Calculated properties

| Compound | Space group | Case | Theory | Remark | Result |
|---|---|---|---|---|---|
| Sb2Sc3Te | P6_3/mmc | - | r²SCAN-L | - | density of states within about 0.4 eV of the Fermi level 0.461 states/eV per atom |
| Sn6Ge5Pb | P3m1 | - | vdW-DF-cx | - | density of states within about 0.4 eV of the Fermi level 0.223 states/eV per atom |
| S10Sn4V | P-3m1 | - | BEEF-vdW | - | density of states within about 0.4 eV of the Fermi level 0.221 states/eV per atom; spin polarisation near the Fermi level 82.55 %; largest spin moment on one atom 1.413 μB |
| TaSn3Se8 | P3m1 | - | r²SCAN+rVV10 | doubtful: the average over energy may be far from the value at the Fermi level itself, and can even change the other way | density of states within about 0.4 eV of the Fermi level 0.210 states/eV per atom |
| Ni4Pt7 | P-1 | -2% biaxial strain parallel to (010) | r2SCAN | - | density of states within about 0.4 eV of the Fermi level 1.049 states/eV per atom; spin polarisation near the Fermi level -46.63 %; largest spin moment on one atom 0.951 μB |
| GePt2Sn | Fdd2 | - | HSE06 | - | density of states within about 0.4 eV of the Fermi level 0.311 states/eV per atom |
| Mo3VS8 | P-6m2 | at 3 GPa | SOGGA11 | - | density of states within about 0.4 eV of the Fermi level 0.212 states/eV per atom; spin polarisation near the Fermi level -3.37 %; largest spin moment on one atom 0.293 μB |
| RhSn2 | Cmce | +1% biaxial strain in the (010) plane | SCAN | - | density of states within about 0.4 eV of the Fermi level 0.346 states/eV per atom |
| Nb7Ni | R-3m | [11-20] axis strained by +1%, remaining dimensions unchanged | HSE06 | - | density of states within about 0.4 eV of the Fermi level 0.742 states/eV per atom; energy relative to the unstrained cell 1.303 meV/atom; uniaxial stress, positive in tension 2.483 GPa |
| RuSiTi | Pnma | -1.5% biaxial strain parallel to (001) | mBEEF | - | density of states within about 0.4 eV of the Fermi level 0.448 states/eV per atom |
| RaCrS2 | P4/nmm | no spin | v2-sregTM | - | density of states within about 0.4 eV of the Fermi level 1.537 states/eV per atom |
| Ag4Pt4ScY3 | Cm | +1.2% strain applied along the [100] axis | HSE06 | - | density of states within about 0.4 eV of the Fermi level 0.399 states/eV per atom; energy relative to the unstrained cell 0.638 meV/atom; uniaxial stress, positive in tension 0.880 GPa |
| Ti3Si5C8 | P3m1 | - | r²SCAN+rVV10 | - | density of states within about 0.4 eV of the Fermi level 0.319 states/eV per atom; spin polarisation near the Fermi level 16.95 %; largest spin moment on one atom 0.557 μB |
| Fe2Pu | P6_3/mmc | - | PBEsol | doubtful: the cells may be in different spin or electronic states, so their differences needn't come from the stated change | density of states within about 0.4 eV of the Fermi level 2.545 states/eV per atom |
| In8IrLa2 | P4/mmm | +2% strain applied along the [110] axis | r²SCAN+rVV10 | - | density of states within about 0.4 eV of the Fermi level 0.386 states/eV per atom |
| Al12Mo | Im-3 | - | rMGGAC | - | density of states within about 0.4 eV of the Fermi level 0.286 states/eV per atom |
| FePb4 | P4/mcc | on the lattice of FeSn4 | LDA | - | density of states within about 0.4 eV of the Fermi level 0.631 states/eV per atom; largest spin moment on one atom 0.000 μB |
| Co7RuTa4 | P2/m | +2.4% biaxial strain parallel to (001) | PBEsol | - | density of states within about 0.4 eV of the Fermi level 1.433 states/eV per atom; spin polarisation near the Fermi level -11.58 %; largest spin moment on one atom 0.516 μB; mean in-plane stress, positive in tension 9.165 GPa |
| GaAlNSb | Pmc21 | - | r2SCAN | - | density of states within about 0.4 eV of the Fermi level 0.178 states/eV per atom |
| B7N5P2 | R3m | - | PBEsol | - | density of states within about 0.4 eV of the Fermi level 0.072 states/eV per atom |
| C8Ge7Si | R3m | at a pressure of 1 GPa | GFN1-xTB (tight binding) | - | density of states within about 0.4 eV of the Fermi level 0.189 states/eV per atom |
| Al2As3N3P4 | Amm2 | with the lattice vectors of Al2B4N3As3 | rVV10 | - | density of states within about 0.4 eV of the Fermi level 0.312 states/eV per atom |
| CSnTaZr | P-3m1 | - | BLYP | - | density of states within about 0.4 eV of the Fermi level 0.406 states/eV per atom |
| Al5Bi3Ga2N4 | R3m | - | r2SCAN | - | density of states within about 0.4 eV of the Fermi level 0.193 states/eV per atom |
| Ta12RhAuSb2 | Pmm2 | +1.6% biaxial strain in the (001) plane | PBEsol | - | density of states within about 0.4 eV of the Fermi level 0.846 states/eV per atom; energy relative to the unstrained cell 12.10 meV/atom; mean in-plane stress, positive in tension 6.621 GPa |
| BeCu2Se4Si | Amm2 | - | LDA | - | density of states within about 0.4 eV of the Fermi level 0.197 states/eV per atom |
| CoAl6 | R-3m | spins ferromagnetic | r2SCAN | - | density of states within about 0.4 eV of the Fermi level 0.412 states/eV per atom; spin polarisation near the Fermi level -15.94 %; largest spin moment on one atom 0.917 μB |
| GeIn2S2Te2 | Pmm2 | at 0.5 GPa | rev-vdW-DF2 | - | density of states within about 0.4 eV of the Fermi level 0.306 states/eV per atom |
| FePtCu | Imm2 | spins 120° spiral | PBEsol | - | density of states within about 0.4 eV of the Fermi level 0.917 states/eV per atom; largest spin moment on one atom 2.818 μB; energy relative to the parallel start 169.2 meV per Fe atom |
| GePtSiTi2 | Immm | - | HISS+SOC | doubtful: the average over energy may be far from the value at the Fermi level itself, and can even change the other way | density of states within about 0.4 eV of the Fermi level 0.360 states/eV per atom |
| S5SeSn4Te2 | P1 | - | LDA | - | density of states within about 0.4 eV of the Fermi level 0.172 states/eV per atom |
| VSn4 | I-42m | +2% uniaxial strain along [100] | r2SCAN | - | density of states within about 0.4 eV of the Fermi level 0.406 states/eV per atom; largest spin moment on one atom 1.944 μB |